Calculated properties

Ag₂PdSc₈ (C2/m, no. 12) by r2SCAN => Sc 3d electron count per atom (filled states) 1.9, scandium 3d band centre (filled states only, Fermi level at zero) -1.25 eV, Pd 4d electron count per atom (filled states) 9.2, palladium 4d band centre (filled states only, Fermi level at zero) -3.90 eV, Ag 4d electron count per atom (filled states) 9.7, silver 4d band centre (filled states only, Fermi level at zero) -5.52 eV
AlZn₅Ca₆ (Cmmm, no. 65) by r2SCAN => first-neighbor distance r(Ca–Zn) 3.11 Å, first-neighbor distance r(Ca–Al) 3.20 Å
AgMg₂Ca₃ (Cmmm, no. 65) by r2SCAN => reflectance dip wavelength 520 nm, reflectance at the dip 53 %
BiLaO₃ (Pnma, no. 62) by r2SCAN => modulus of rigidity 37.2 GPa, Young's modulus E 98.5 GPa, Poisson ratio 0.32, crystal density 7.64 g/cm3, bulk modulus B 91.5 GPa, Ranganathan–Ostoja-Starzewski anisotropy index 0.55